Calculated properties

## Si(100) covered by orthorhombic BaTiO$_{3}$(100)
r²SCAN+rVV10 results
shortest film–substrate distance: 1.68 Å

## Ba$_{2}$ZnAs$_{2}$(110) covered by HoAs(100)
r²SCAN+rVV10 results
shortest film–substrate distance: 3.41 Å
interface dipole Δ: 1.58 eV

## NiAs(10$\bar{1}$1) covered by PtGe(011)
r²SCAN+rVV10 results
shortest film–substrate distance: 2.27 Å
work function of PtGe minus that of NiAs: 0.174 eV

## Pnma Ir2Si(010) on Pca21 HfO2(100)
r²SCAN+rVV10 results
shortest film–substrate distance: 1.72 Å
interface dipole Δ: 0.464 eV

## K$_{2}$O(111) covered by Cu(111), lattice match 2
r²SCAN+rVV10 results
shortest film–substrate distance: 3.16 Å
interface dipole Δ: 2.88 eV

## Pb$_{2}$O$_{3}$(10$\bar{1}$) covered by tetragonal YSi$_{2}$(001)
r²SCAN+rVV10 results
shortest film–substrate distance: 1.58 Å
interface dipole Δ: -0.993 eV

## La$_{2}$O$_{2}$Te(101) covered by MoSi$_{2}$(001), lattice match 2
r²SCAN+rVV10 results
shortest film–substrate distance: 2.57 Å
interface dipole Δ: 1.94 eV

## F-43m InAs(100) on Fd-3m Si(100)
r²SCAN+rVV10 results
shortest film–substrate distance: 2.33 Å
interface dipole Δ: 0.646 eV

## CuInO$_{2}$(11$\bar{2}$0) covered by tetragonal MoO$_{2}$(100)
r²SCAN+rVV10 results
shortest film–substrate distance: 2.01 Å
interface dipole Δ: 1.04 eV

## SrN$_{2}$O$_{6}$(111) covered by Au(111)
r²SCAN+rVV10 results
shortest film–substrate distance: 2.60 Å
interface dipole Δ: 0.308 eV

## K$_{2}$PtS$_{2}$(011) covered by Au(100), lattice match 2
r²SCAN+rVV10 results
shortest film–substrate distance: 2.61 Å
interface dipole Δ: 2.68 eV

## triclinic HfZrO$_{4}$(110) [baddeleyite (110)] covered by Nb(110), lattice match 3
r²SCAN+rVV10 results
shortest film–substrate distance: 2.06 Å
interface dipole Δ: 1.92 eV

## Cu$_{2}$CdSnTe$_{4}$(001) covered by YP(100)
r²SCAN+rVV10 results
shortest film–substrate distance: 2.25 Å
interface dipole Δ: -0.457 eV

## cubic HfO$_{2}$(110) covered by Mo$_{3}$B$_{2}$(201)
r²SCAN+rVV10 results
shortest film–substrate distance: 2.12 Å
interface dipole Δ: 1.87 eV

## Fm-3m Al(110) on Pbam PbZrO3(100), fit 4
r²SCAN+rVV10 results
shortest film–substrate distance: 1.80 Å
interface dipole Δ: 0.563 eV

## Si$_{2}$N$_{2}$O(110) covered by Au(110), lattice match 3
r²SCAN+rVV10 results
shortest film–substrate distance: 2.09 Å
interface dipole Δ: -0.656 eV